Computed values

Compound	Case	Theory	3D migration barrier [eV]
ordered Si$_{0.5}$Ge$_{0.5}$	migration of the hydrogen interstitial, ordered zinc-blende, q=-1	RPA+ on HSE06's orbitals	0.89